First-principles data

Within ωB97M-V//ωB97X-D3(BJ), the dissociative (e,2e) reaction of gas-phase AlH(OSiH3) leading to neutral AlH and structurally rearranged SiH3O⁺ (remark: not checked against measurements) is found to have a reaction threshold energy from thermochemistry at 0 K of 10.26 eV.
B incorporated on the Al sublattice (B_Al) in AlN (aluminum nitride) (charge +1, spin 1/2, about Cs symmetry, nucleus: N with 3 Al at 1.88 to 1.90 Å, with the most spin) was studied in HSE06, where its nitrogen-14 hyperfine interaction tensor eigenvalue closest to zero equals -12.4 MHz, its intermediate-magnitude principal value of the ¹⁴N hyperfine tensor equals -12.5 MHz, its largest-magnitude principal component of the nitrogen-14 hyperfine interaction equals 98.3 MHz and its core contribution to A_iso(¹⁴N) equals -36.5 MHz.
The model's 11 Pt atoms bonded to nine Pt and one Hf in the electrode in a stack of a-HfO2 between platinum (111) contacts was studied in PBEsol on r2SCAN geometries (remark: atoms' shifts narrowly missed their lab check; one small model of the interface; the stack has a lower, rebuilt form), where its initial-state ⟨ΔEB⟩ of Pt 4f referenced to the mean line inside the electrode equals -0.33 eV, its minimum initial-state ΔEB(Pt 4f) relative to the mean EB inside the electrode equals -0.50 eV and its highest initial-state Pt 4f chemical shift referenced to the mean peak position inside the electrode equals -0.19 eV.
the reaction CH3C(CH3)N* + O* → CH3C(CH2)N* + OH* on Mo(111) was studied in harmonic transition-state theory on r2SCAN+rVV10//rev-vdW-DF2 (remark: the same calculation in rev-vdW-DF2 missed its lab check on barriers), where its log10 of the forward rate constant in site⁻¹ s⁻¹ at 200 °C and unit coverages equals 5.2, its log10 of the forward rate constant in site⁻¹ s⁻¹ at 300 °C and unit coverages equals 6.5, its log10 of the forward rate constant in site⁻¹ s⁻¹ at 400 °C and unit coverages equals 7.5 and its log10 kb (s⁻¹ per site, unit coverages) at 300 °C equals 6.4.
Within RPBE on r2SCAN+rVV10 geometries, one Mn atom on free-standing pristine monolayer 1H-MoTe2 (remark: not checked against measurements) is found to have an activation energy for penetration of the sheet from its lowest-energy site of 2.70 eV.
Within LAK on r2SCAN geometries, an O atom (bonded to 1 In and 2 Ga; 3.02 Å from the defect) at interstitial H (charge -1; as H on metal; nearest metals Zn at 1.7 Å, In at 1.9 Å, Ga at 2.9 Å, In at 3.1 Å and Ga at 3.5 Å) in a-InGaZnO4 (cooling rate 270 K/ps) (remark: such values missed their lab check; a learned potential made the glass; usually not the lowest form at this charge; includes a lasting rearrangement of the glass) is found to have a ¹⁷O quadrupolar coupling constant C_Q of 5.96 MHz.
V_O in amorphous In-Ga-Zn-O (In:Ga:Zn = 3:2:1 at. ratio) (EF at the CBM, referenced to ½O2) was studied in HSE06 (remark: a learned potential made the glass; not checked against measurements), where its sample-to-sample standard deviation of E_form at the most favourable site, charge state +2 equals 0.24 eV and its sample-to-sample standard deviation of E_form at the most favourable site, charge state 0 equals 0.37 eV.
Within PBEsol on HSE06 geometries, an Al monovacancy (V_Al) in theta-aluminium oxide (space group C2/m, No. 12) (charge -2, spin 1/2, on the Al site with 4 O at a mean 1.77 Å, about Cs symmetry, nucleus: Al with 4 O at 1.73 to 1.77 Å, 3.18 Å from the atom with the most spin) (remark: the isotropic part lacks core polarization) is found to have an isotropic ²⁷Al HFCC of -1.09 MHz and a ²⁷Al anisotropic hyperfine constant b (A∥ = a + 2b) of 0.49 MHz.
the product complex of the gas-phase protolysis Ir(MeCp)(chd) + HI → Ir(chd)I + MeCpH (singlet; MeCpH: 1-methylcyclopentadiene, chd: 1,3-cyclohexadiene) was studied in ωB97X-D3(BJ), where its entropy change from the isolated reactants at 298 K and 1 bar equals -167.0 J/(mol K) and its Hirshfeld group charge Q of the atoms originating from the first reactant equals 0.19 e.
Within B2GP-PLYP-D3(BJ)//ωB97X-D3(BJ), the gas-phase DEA channel Rh(PH3) + e⁻ → Rh⁻ + PH3 (remark: not checked against measurements; an atom's spin-orbit lowering may be too small) is found to have a reaction threshold energy from thermochemistry at 0 K of 1.04 eV.
SiO* → O* + Si* on the Si-terminated (10-12) surface of TaSi2 was studied in harmonic transition-state theory on RPBE//rev-vdW-DF2, where its 200 °C forward rate constant, log10(k/s⁻¹) equals 8.4, its 300 °C forward rate constant, log10(k/s⁻¹) equals 9.2, its 400 °C forward rate constant, log10(k/s⁻¹) equals 9.7 and its common logarithm of the reaction probability per molecule striking the surface from the gas at 300 °C equals 0.0.
Within PBE0-D3(BJ), the gas-phase reaction TeEt2 + NH3 → TeEt(NH2) + C2H6 (remark: not checked against measurements) is found to have a reaction enthalpy ΔHr at T = 298 K of 19.9 kJ mol⁻¹ and a molar reaction entropy Δ_rS_m at 298 K and 1 bar of 9 J/(mol K).